Simulation summary

formula; space group; theory; remark; energy of formation [eV/atom]
Ti2NbCN2; I4mm; DFT-LDA; doubtful: it includes the strain energy of another functional's geometry; -1.76
AsNbSi; No. 129; DFT (PBEsol); -; -0.68